Calculated properties

Calculations on tetragonal Lu5ScAl2N (space group I4mm, #107) with HSE06 yield a formation energy of -0.61 eV per atom.
With r2SCAN, we obtain for a Ge-on-As substitution in rhombohedral RbK2Cu3As2 (space group R-3m, #166) (1/8 substitution) a net spin moment of the cell of 1 μB and a largest spin moment on one atom of 0.168 μB.
Calculations on neutral interstitial O in monoclinic PdTe2O5 (space group C2/c, #15) (32-atom host supercell, chemical potentials taken from the elemental phases) with HSE06 yield a formation energy of 2.12 eV.
Calculations on the (10-10) surface of Rh2Al3 (space group P-3m1) (10.8 Å film) with SevenNet-0 (machine-learned potential) yield a surface energy of 2.01 J/m².
Calculations on O3-type NaCoO2(11-20) surface (thickness t = 5.8 Å) with LDA+U (remark: doubtful: it includes the strain energy of another functional's geometry) yield a surface energy of 2.51 J/m².
With r²SCAN+SOC, we obtain for neutral W on the Nb site in orthorhombic NbWRuCo5 (space group Pmm2, #25) (32-atom host supercell, chemical potentials taken from the elemental phases) (remark: doubtful: it includes the strain energy of another functional's geometry) a formation energy of 0.63 eV.
With PET-MAD-S 1.6 (machine-learned potential), we obtain for tetragonal W5As4(110) surface (space group I4/m, #87) (thickness t = 13.6 Å) a surface energy of 1.13 J/m².
With r²SCAN+SOC, we obtain for TiZr4In (space group P2/m) a theoretical band gap of 0.00 eV.
With MACE-MPA-0+D3(BJ) (machine-learned potential), we obtain for monoclinic ordered InP0.625As0.375 (space group Cm, #8) a bulk modulus of 67 GPa.
Calculations on rhombohedral Co4Pt2Cu(11-20) surface (space group R-3m, #166) (thickness t = 3.9 Å) with PBEsol yield a mean distance to the nearest neighbour of 2.370 Å, a distance between the film's outermost nuclei of 2.710 Å and a shortest distance between two atoms of 2.182 Å.
With SevenNet-l3i5 (machine-learned potential), we obtain for ScFe2SiC (space group Cmcm) a shear modulus (Hill average) of 49.02 GPa, a Young's modulus (Hill average) of 133.7 GPa, a Poisson's ratio (Hill average) of 0.364, a longitudinal speed of sound in a polycrystal of 6.559 km/s, a transverse speed of sound in a polycrystal of 3.037 km/s and an elastic Debye temperature of 441.2 K.
With r²SCAN+SOC, we obtain for Cu substituting for Au in Au12Ge (space group Im-3) (8.33% Cu) a density of states within about 0.4 eV of the Fermi level of 0.326 states/eV per atom.
With HSE12s, we obtain for neutral interstitial La in rhombohedral LaY4 (space group R-3m, #166) (35-atom supercell) a density of states within about 0.4 eV of the Fermi level of 1.315 states/eV per atom.
With PBEsol, we obtain for a (110)-oriented film of MgInSnBi (slab thickness of about 7 Å, indexed in the ordered cell, In atoms nearest the surface replaced with Tl) a work function of 4.00 eV.
Calculations on a neutral Cu vacancy (site 3 of 3) in RuCu3Al6 (space group P3m1) (40-atom cell, from the pure elements) with PBEsol yield a formation energy of 1.50 eV.
With r2SCAN, we obtain for tetragonal Hf2AgZn2 (space group P4/mbm, #127) a density of states within about 0.2 eV of the Fermi level of 0.572 states/eV per atom.
Calculations on I substituting for Te (next to 1 Ca and 5 La) in CaLa4Te5 (space group I4/m) (1 in 15) with PET-OMAD-S (machine-learned potential) yield a substitution energy of 0.59 eV.
Calculations on a neutral Ti vacancy in Ta3WTi2C6 (space group P-1) (24-atom cell, from the pure elements) with PET-OMat-S (machine-learned potential) yield a formation energy of 5.14 eV.
With HSE03, we obtain for the (11-20) surface of Sc4RhAu2Ag (space group R-3m) (7.1 Å film) a theoretical band gap of 0.00 eV.
Calculations on cubic NaSrAs (space group F-43m, #216) with MACE-MPA-0 (machine-learned potential) yield a shear modulus (Hill average) of 16.76 GPa, a Young's modulus (Hill average) of 42.69 GPa, an elastic constant C11 of 57.50 GPa, an elastic constant C12 of 18.41 GPa, an elastic constant C44 of 15.12 GPa and a Poisson's ratio (Hill average) of 0.274.
Calculations on monoclinic MnPtS2O8 (space group C2/m, #12) with r2SCAN yield a largest spin moment on one atom of 4.616 μB.
Calculations on trigonal Mg3IrCu2(10-10) surface (space group P-3m1, #164) (thickness t = 11.4 Å) with r²SCAN+SOC yield a density of states within about 0.2 eV of the Fermi level of 0.356 states/eV per atom.
With PET-OMAD-S (machine-learned potential), we obtain for monoclinic ordered GaP0.5As0.5(010) surface (space group P2_1/m, #11) (thickness t = 17.6 Å) a surface energy of 0.75 J/m².
Calculations on tetragonal ordered AgCl0.5Br0.5 (space group I-42d, #122) with GFN1-xTB (tight binding) yield a volume of 29.6 Å³ per atom.